Simulation summary

PBE run on In3N4Y in Cmmm, no. 65 finished: volume = 13.5 Å³/atom
PBE run on BaHfZn2 in P4/mmm, no. 123, +2% axial strain in the [110] direction (remark: doubtful) finished: mean Fermi velocity = 4.077 10⁵ m/s, energy relative to the unstrained cell = 3.120 meV/atom
PBE run on SiO2 in C2/c, +3% uniaxial strain along [001] finished: mean electron effective mass = 0.56 m_e; vs lab value: SiO2 (amorphous): electron mass = 0.5 m_e (film, tunnelling effective mass, thermally grown thin oxide, Fowler-Nordheim tunnelling)
PET-MAD-S 1.6 (machine-learned potential) run on ordered Cd0.2Zn0.8S in I-4m2, no. 119, ε_biax = +1% in the (110) plane finished: energy relative to the unstrained cell = 1.208 meV/atom, mean in-plane stress, positive in tension = 0.849 GPa
r2SCAN run on ordered Sn0.5Si0.5O2 in Pmmm, no. 47 finished: longest distance from Si to its first shell of neighbours = 2.002 Å
PET-MAD-S 1.6 (machine-learned potential) run on BiIn4P2Sb in Cm, no. 8 (remark: without LO-TO splitting) finished: highest zone-center phonon frequency = 301 cm-1
PBE run on Mo6Mn2Co4C in Fd-3m finished: formation energy = -0.08 eV/atom
HSE06@PBE run on BInN2 in Pmma, no. 51 finished: theoretical band gap = 1.29 eV
r2SCAN+rVV10 run on ordered W0.5Mo0.5SeTe in P3m1, no. 156 finished: theoretical smallest direct gap = 1.196 eV
PBE run on CuSe (copper monoselenide) in P4_2/mmc, no. 131 finished: density of states within about 0.2 eV of the Fermi level = 0.361 states/eV per atom, mean Fermi velocity = 7.180 10⁵ m/s
PBE run on TaOS in Cmmm, at 8 GPa finished: density of states within about 0.2 eV of the Fermi level = 0.478 states/eV per atom
PET-OMAD-S (machine-learned potential) run on ordered InP0.2Sb0.8 in R3m, no. 160, -2.25% axial strain in the [0001] direction finished: energy relative to the unstrained cell = 3.778 meV/atom, uniaxial stress, positive in tension = -1.582 GPa
MACE-MPA-0 (machine-learned potential) run on SiGe3 in P3m1, +1.5% biaxial strain in the (0001) plane finished: energy relative to the unstrained cell = 5.242 meV/atom, mean in-plane stress, positive in tension = 2.401 GPa
LDA run on ordered MnGa0.6Al0.4 in C2/m, no. 12, nonmagnetic calculation (remark: doubtful: it includes the strain energy of another functional's geometry) finished: energy relative to the ferromagnetic start = 423.1 meV per Mn atom
PBE0@PBE run on Si2GeO6 in C222, +2% uniaxial strain along [100] finished: theoretical smallest direct gap = 7.412 eV
vdW-DF-cx run on AlN2P in P-6m2, no. 187 finished: density of states within about 0.2 eV of the Fermi level = 0.379 states/eV per atom
PBE run on φ-AgIn2 in I4/mcm, no. 140, +3.6% (100) biaxial strain, out-of-plane dimension fixed (remark: doubtful) finished: energy relative to the unstrained cell = 18.93 meV/atom
r2SCAN run on BiInSeTe2, sheet finished: ionization energy = 5.60 eV
r2SCAN run on hexagonal lanthana in P-3m1, no. 164 finished: mean electron effective mass = 1.31 m_e
PBEsol run on CuSn4As3 in P-6m2, on the lattice of CuCd4As3 finished: density of states within about 0.2 eV of the Fermi level = 0.508 states/eV per atom
PBE+D4 run on AgAuMg5Zn5 in Pm, no. 6, -1.5% (010) biaxial strain, out-of-plane dimension fixed finished: theoretical band gap = 0.00 eV
revTPSS run on InP in P63/mmc finished: formation energy = 0.04 eV/atom; vs lab value: InP (F-43m): formation enthalpy = -88.7 kJ/mol, or -0.46 eV/atom (298 K)
r2SCAN run on F3InNi in Pm-3m, no. 221 finished: largest spin moment on one atom = 1.740 μB
r2SCAN+D3(BJ) run on VOCl (vanadium(III) oxide chloride) in Pmmn, no. 59, -2.4% (001) biaxial strain, out-of-plane dimension fixed finished: density of states within about 0.2 eV of the Fermi level = 0.241 states/eV per atom, spin polarisation near the Fermi level = 100 %, largest spin moment on one atom = 1.872 μB, energy relative to the unstrained cell = 14.17 meV/atom, mean in-plane stress, positive in tension = -5.526 GPa; vs lab value: unstrained VOCl (orthorhombic, Pmmn): ordered moment = 1.48 μB (for V, 4 K)
PBEsol run on Ag5Al3Sb4 in Pmm2, no. 25 finished: density of states within about 0.4 eV of the Fermi level = 0.384 states/eV per atom
PET-MAD-S 1.6 (machine-learned potential) run on ordered In0.75Ga0.25P0.75Sb0.25 in Pm, no. 6 finished: lowest optical phonon at the zone centre (negative if imaginary) = 40.55 cm⁻¹
MACE-MPA-0 (machine-learned potential) run on B8Ta3V3 in Cm, no. 8, ε_biax = -3.6% in the (001) plane finished: volume = 9.2 Å³/atom
LDA run on ScIn2GaO6 in R3 finished: hole mass (harmonic mean over directions) = 1.931 m_e
PBE run on GeMoSi in I4mm, no. 107 (remark: doubtful) finished: density of states within about 0.2 eV of the Fermi level = 0.122 states/eV per atom
AM05 run on α-molybdenum diboride in P6/mmm, no. 191, +2.25% [0001]/[11-20] shear strain finished: density of states within about 0.2 eV of the Fermi level = 0.477 states/eV per atom, mean Fermi velocity = 6.574 10⁵ m/s, energy relative to the unstrained cell = 2.308 meV/atom, shear stress = 3.857 GPa
vdW-DF run on IrCoAl2 in P4/mmm finished: net magnetic moment = 0.06 μB/atom
SevenNet-l3i5 (machine-learned potential) run on CeCoFeGe2 in I-4m2, no. 119 finished: volume = 16.4 Å³/atom